{"formula": "monoclinic Ga3ScO6", "sg": "Cm", "xc": "DFT-PBEsol", "mean bond length between the Sc site and its 4 nearest neighbours [Å]": 2.005}
{"formula": "monoclinic ScCN", "sg": "C2/m", "xc": "DFT-r2SCAN", "mean bond length between the Sc site and its 4 nearest neighbours [Å]": 2.193}
{"formula": "monoclinic In2GaScN4", "sg": "Pm", "xc": "DFT-r2SCAN", "mean bond length between the Sc site and its 4 nearest neighbours [Å]": 2.119}